CoAu3C6N6 in P-31m | LDA | hole effective mass m_h* harmonically averaged over directions 1.121 m0